Computed values

DD-r2SCAN predicts that a missing O atom in wurtzite BeO (total spin moment of 1 μB in the -3 charge state and 0 μB in the -4 charge state, with a metastable structure in the -3 charge state) (remark: one charge is never the lowest (negative U); the same atoms are lower as another defect; an unsure charge correction) has a (-3/-4) charge transition level above the VBM of 10.04 eV and a (-3/-4) charge transition level below the CBM of 1.68 eV.
r2SCAN+rVV10 gives Sn-doped orthorhombic Pbcn HfO2 with 6.25% of cation sites doped (coherent with the (001) plane of the polar phase at 0% biaxial strain, in its own most stable orientation, one SQS supercell (Hf30Sn2O64)) (remark: not checked against measurements) a total energy relative to the ferroelectric orthorhombic (Pca2_1) film of 60.7 meV per formula unit.
DFT-r2SCAN predicts that an O atom (bonded to 1 In and 3 Ga; 3.05 Å from the defect) at interstitial H (charge -1; as a hydroxyl; nearest metals Ga at 2.4 Å, Ga at 2.6 Å, Zn at 2.7 Å, Ga at 2.8 Å and In at 3.0 Å) in amorphous In-Ga-Zn oxide (In:Ga:Zn = 1:4:1) (remark: such values missed their lab check; a learned potential made the glass; it may ionize in a larger cell; metals trap two of the electrons, and in HSE06 such forms are almost never as stable as charge +1) has an electric quadrupole coupling constant C_Q of the O-17 nucleus of 2.98 MHz and an asymmetry parameter of the nuclear quadrupole interaction of 0.55.
DFT-HSE06 gives interstitial H near the interface of SiO2 on relaxed Si0.25Ge0.75(001) (depth 8.6 Å in Si0.25Ge0.75 from interface 1, 1 Ge + 1 Si neighbours for q = +1, 1 Si for q = -1) (remark: one site in one model; a metastable level; this method missed its lab check) a position of the vertical +1 → 0 level above the top of the valence band of Si0.25Ge0.75 of 0.69 eV, an energy gained by relaxing the defect in charge state 0 from the geometry of charge state +1 of 0.08 eV, a position of the vertical 0 → +1 level above the top of the valence band of Si0.25Ge0.75 of 0.53 eV, an energy gained by relaxing the defect in charge state +1 from the geometry of charge state 0 of 0.08 eV and a mass-weighted displacement ΔQ between charge states +1 and 0 of 1.7 amu^½ Å.
RPBE//rev-vdW-DF2 gives the reaction (Cp)* → cyclo[CCHCHCHCH]* + H* on Ir(111) precovered with 3.9 N per nm² (surface cell area 1.03 nm²) an Ea from the adsorbed reactant of 1.06 eV, a reverse reaction barrier with respect to separately adsorbed products of 0.55 eV and a TS energy shift, covered minus clean surface, gas-referenced of 0.39 eV.
DFT-r2SCAN gives an O atom (bonded to 3 Ga at 1.84 to 2.00 Å) in amorphous In-Ga-O with In:Ga = 1:2 (sample 8, generated by quenching, no defect introduced) (remark: such values missed their lab check; a learned potential made the glass) an electric quadrupole coupling constant C_Q of the O-17 nucleus of 5.73 MHz and an asymmetry parameter of the nuclear quadrupole interaction of 0.47.
TASK gives a Ga vacancy near the HfO2/GaN(0001) interface (d = 4.2 Å from interface 2 into GaN, (000-1) N-face of GaN abutting HfO2, NN: 4 N) (remark: one site in one model; shallow levels aren't counted; the defect moves or rebonds away from this site; includes a wider rearrangement of the stack) an equilibrium trap charge state with the Fermi level at Ev of GaN of 3 e and a most stable defect charge when the Fermi energy is at the bottom of the GaN conduction band of -3 e.
HSE06 (partly with r2SCAN force constants) + T-matrix and Boltzmann transport predicts that Ga-site Nb in GaN (net charge +1, 1 unpaired e⁻, 1E20 defects/cc, free-carrier scattering omitted) (remark: the same calculation in r2SCAN missed its lab check on dopants that give free carriers; the defect's scattering is probably a little low; leaves out scattering by the defect's spin or reorientation; from a small supercell, whose images affect the defect strongly) has an average phonon-defect relaxation rate 1/τ at 1 THz, force-constant change only of 0.34 ns⁻¹, an average phonon-defect relaxation rate 1/τ at 1.5 THz, force-constant change only of 2.5 ns⁻¹, an average phonon-defect relaxation rate 1/τ at 2 THz, force-constant change only of 19 ns⁻¹, an average phonon-defect relaxation rate 1/τ at 3 THz, force-constant change only of 77 ns⁻¹, an average phonon-defect relaxation rate 1/τ at 4 THz, force-constant change only of 48 ns⁻¹ and an average phonon-defect relaxation rate 1/τ at 6 THz, force-constant change only of 33 ns⁻¹.